{"compound": "PbFCl-type EuOCl", "space_group": "P4/nmm, No. 129", "system": "neutral Eu vacancy (VEu), 24-atom simulation cell", "method": "HSE12", "cell spin magnetic moment [μ_B]": 39, "highest spin moment of any atom [μ_B]": 5.957}
{"compound": "Ga8AsSb7", "space_group": "Amm2", "system": "neutral As interstitial, 32-atom cell", "method": "PBEsol+D3(BJ)", "remark": "doubtful: the moment doesn't fit the electron count, so bands are partly filled on this k-mesh", "cell spin magnetic moment [μ_B]": 0.656, "highest spin moment of any atom [μ_B]": 0.350}
{"compound": "RbPS3", "space_group": "Immm, No. 71", "system": "substitutional Sn on the P site (SnP), 1 of 8 replaced", "method": "r²SCAN", "remark": "doubtful", "cell spin magnetic moment [μ_B]": 0.231, "highest spin moment of any atom [μ_B]": 0.089}
{"compound": "MgBeSe2", "space_group": "I-42d, No. 122", "system": "substitutional Sb on the Se site (SbSe), 1 of 16 replaced", "method": "GGA-PBEsol", "cell spin magnetic moment [μ_B]": 0.999, "highest spin moment of any atom [μ_B]": 0.256}